| Formula | Space group | Case | Functional | Result |
|---|---|---|---|---|
| Ca3 In4 Ni8 | P6_3mc | - | PBEsol | bulk modulus K 94 GPa |
| Sc2O3 (scandium(III) oxide) | R-3c | interstitial O (O_i) | r²SCAN | binding energy for single-O insertion -1.31 eV; change in cell volume induced by one extra oxygen atom 5.1 Å3; ΔM_tot of the cell on adding one O atom 0.00 Bohr magnetons |